With r2SCAN, we obtain for the (20-1) surface of LaRhGe (space group P21/c) a work function Φ of 2.92 eV.
Calculations on V5Ge3 (space group I4/mcm, #140) with r2SCAN yield a net magnetization of 0.00 Bohr magnetons per atom.
Calculations on a Sr2Pt2H(001) slab (space group Pmmn, #59) with r2SCAN yield a work function Φ of 2.32 eV.
With r2SCAN+rVV10, we obtain for RhSbF8 (space group P-1, #2) a net magnetization of 0.00 Bohr magnetons per atom.